First-principles data

formula	space group	case	functional	remark	result
WOI2 adsorbed on Si-terminated tetragonal WSi2(112)	-	-	rev-vdW-DF2	this method missed its lab check on binding energies; the surface itself rearranges; some starts fell apart, so it may be short-lived	harmonic free energy of adsorption at 10 Pa (200 °C) -3.15 eV; harmonic free energy of adsorption at 10 Pa (300 °C) -2.84 eV; harmonic free energy of adsorption at 10 Pa (400 °C) -2.52 eV
β-Ga2O3	C2/m	Cr on Ga's site, in its lowest form at each charge	hybrid DFT (HSE06)	the supercell may bias an open shell's anisotropy; not checked against measurements	change in formation energy at a hydrostatic volume change of -1.5% (charge +1, Fermi level at the valence band top) -40 meV; change in formation energy at a hydrostatic volume change of +1.5% (charge +1, Fermi level at the valence band top) 39 meV; change in formation energy at -2% biaxial strain in the (001) plane (charge +1, Fermi level at the valence band top) -99 meV; change in formation energy at +2% biaxial strain in the (001) plane (charge +1, Fermi level at the valence band top) 185 meV; change in formation energy at -1% strain under uniaxial stress along [100] (charge +1, Fermi level at the valence band top) -21 meV; change in formation energy at +1% strain under uniaxial stress along [100] (charge +1, Fermi level at the valence band top) 23 meV